We ran r2SCAN+rVV10 on ordered TlI0.25Cl0.75 (Cm) and found that its average distance from I to its 7 nearest neighbors is 3.416 Å and its average distance from Cl to its 7 nearest neighbors is 3.355 Å.